DFT results

## zinc-blende Si0.5Ge0.5, substitutional nickel impurity at the silicon site, an ordered alloy, charge +1, spin 1/2, about C3v symmetry, nucleus: Ni with 4 Ge at 2.31 to 2.35 Å, part of the defect and with the most spin
hybrid DFT (HSE06) results
remark: transition-metal guests' couplings missed their lab check; sensitive to the k-mesh; much of the isotropic part may be the PAW potential's error; rough, as it's sensitive to the k-mesh; the orbital term is left out, and may be large
Fermi contact term for ⁶¹Ni: 32.3 MHz